Calculated properties

Task: estimate the DFT-r2SCAN result for NaZn2GaS4 (space group I-42m).
Answer: conduction-band effective mass parallel to the ab plane 0.23 m_0 and electron effective mass along the c axis 0.24 m_0

Q: What does r²SCAN+U+rVV10 shifted to the HSE06 gap give for K3MnCl6 (space group P21/c)?
A: The calculated onset energy in excess of the band gap Eg is 0.11 eV, the photon energy hν at the 10 per micron onset of direct absorption is 3.27 eV, the 589 nm absorption coefficient due to k-conserving transitions is 0.00 per μm and the maximum theoretical PV efficiency for a 0.5-micrometer-thick absorber (direct absorption only) is 11.3 %.

Q: What does r²SCAN+rVV10 give for La3CTe (space group P21/m)?
A: The stiffness coefficient c11 is 90.0 GPa, the stiffness coefficient c12 is 50.2 GPa, the stiffness coefficient c13 is 32.9 GPa, the stiffness coefficient c22 is 106 GPa, the stiffness coefficient c23 is 24.2 GPa and the stiffness coefficient c33 is 80.0 GPa.

Task: estimate the DFT-r2SCAN result for MgHfIr2 (space group P4/mmm).
Answer: Fermi-level density of states 0.21 per eV per atom